Computed values

SrAu4Al4 [I4/m] by r2SCAN meta-GGA → interband ε2 at 0.5 eV 24, interband ε2 at 0.75 eV 21, interband ε2 at 1 eV 26, interband ε2 at 1.25 eV 25, interband ε2 at 1.5 eV 26, interband ε2 at 2 eV 30
tetragonal Ag2BiGeTe4 [I-42m] by r2SCAN+rVV10 → interband ε2 at 3 eV 11, interband ε2 at 5 eV 6.4
cubic Zr6Pd16Al7 [Fm-3m] by r2SCAN meta-GGA → interband ε2 at 0.5 eV 138, interband ε2 at 0.75 eV 103, interband ε2 at 1 eV 44, interband ε2 at 1.25 eV 27, interband ε2 at 1.5 eV 21, interband ε2 at 2 eV 19
hexagonal RuZn2Si [P6_3/mmc] by r2SCAN meta-GGA → interband ε2 at 3 eV 12, interband ε2 at 5 eV 11
tetragonal LaTi2Rh2 [I4/mmm] by r2SCAN meta-GGA → interband ε2 at 3 eV 15, interband ε2 at 5 eV 10
Ru2MoGa [Fm-3m] by r2SCAN meta-GGA → interband ε2 at 0.5 eV 33, interband ε2 at 0.75 eV 25, interband ε2 at 1 eV 34, interband ε2 at 1.25 eV 28, interband ε2 at 1.5 eV 26, interband ε2 at 2 eV 32
hexagonal Y2IrSi3 [P6_3/mmc] by r2SCAN meta-GGA → interband ε2 at 0.5 eV 32, interband ε2 at 0.75 eV 33, interband ε2 at 1 eV 22, interband ε2 at 1.25 eV 18, interband ε2 at 1.5 eV 23, interband ε2 at 2 eV 18
tetragonal Ir3GaAl2 [P4/mmm] by r2SCAN meta-GGA → interband ε2 at 3 eV 12, interband ε2 at 5 eV 7.9
hexagonal Zr2Ni3Ga [P6_3/mmc] by r2SCAN meta-GGA → interband ε2 at 0.5 eV 83, interband ε2 at 0.75 eV 66, interband ε2 at 1 eV 57, interband ε2 at 1.25 eV 40, interband ε2 at 1.5 eV 34, interband ε2 at 2 eV 26
TiCoPt6 [P4/mmm] by r2SCAN meta-GGA → interband ε2 at 3 eV 22, interband ε2 at 5 eV 6.1
tetragonal MgPd2In2 [P4/mbm] by r2SCAN meta-GGA → interband ε2 at 0.5 eV 26, interband ε2 at 0.75 eV 16, interband ε2 at 1 eV 13, interband ε2 at 1.25 eV 26, interband ε2 at 1.5 eV 34, interband ε2 at 2 eV 28
orthorhombic Y6Cu5Ag [Cmmm] by r2SCAN meta-GGA → interband ε2 at 3 eV 6.2, interband ε2 at 5 eV 8.0
tetragonal Pd5Cu4Au4 [I4/m] by r2SCAN meta-GGA → interband ε2 at 0.5 eV 84, interband ε2 at 0.75 eV 45, interband ε2 at 1 eV 34, interband ε2 at 1.25 eV 29, interband ε2 at 1.5 eV 24, interband ε2 at 2 eV 17
orthorhombic Mg8Ag2Al [Imm2] by r2SCAN meta-GGA → interband ε2 at 0.5 eV 130, interband ε2 at 0.75 eV 57, interband ε2 at 1 eV 49, interband ε2 at 1.25 eV 58, interband ε2 at 1.5 eV 50, interband ε2 at 2 eV 20
cubic LiNiH3 [Pm-3m] by r2SCAN meta-GGA → interband ε2 at 0.5 eV 5.5, interband ε2 at 0.75 eV 6.0, interband ε2 at 1 eV 6.7, interband ε2 at 1.25 eV 8.1, interband ε2 at 1.5 eV 11, interband ε2 at 2 eV 13
monoclinic Ca3La2Rh2 [C2/m] by r2SCAN meta-GGA → interband ε2 at 3 eV 11, interband ε2 at 5 eV 5.2